DFT results

| Crystal | Space group | Functional | Result |
|---|---|---|---|
| Ca₅SrZn₆ | Cmmm, #65 | r2SCAN meta-GGA | orbital-resolved DOS at EF for Sr 4d (eV⁻¹ per Sr atom) 0.90; orbital-resolved DOS at EF for Ca 3d (eV⁻¹ per Ca atom) 0.64; orbital-resolved DOS at EF for Zn 3d (eV⁻¹ per Zn atom) 0.005 |
| AgBa₃Pt | Cmmm, #65 | r2SCAN meta-GGA | orbital-resolved DOS at EF for Ba 5d (eV⁻¹ per Ba atom) 0.60; orbital-resolved DOS at EF for Pt 5d (eV⁻¹ per Pt atom) 0.048; orbital-resolved DOS at EF for Ag 4d (eV⁻¹ per Ag atom) 0.014 |